Computed values

We ran RPBE on a single Hf adatom on uncoated TaC(100) (remark: the same calculation in r2SCAN+rVV10 missed its lab check on barriers) and found that its hopping diffusion barrier in the easiest direction is 0.095 eV. We ran r²SCAN+rVV10 on a single Al adatom on Cu(110) (remark: this method missed its lab check on barriers) and found that its hopping diffusion barrier in the easiest direction is 0.229 eV, its hopping diffusion barrier in the second easiest direction is 1.136 eV and its barrier for exchange with a surface atom is 0.236 eV.